When an Ag interstitial in cristobalite-like GeSe2 [#122] is calculated with r2SCAN+rVV10, the nearest-neighbour distance dNN of Ag (neighbour: Se), charge +1 is 2.62 angstrom and the nearest-neighbour distance dNN of Ag (neighbour: Se), charge -1 is 2.59 angstrom.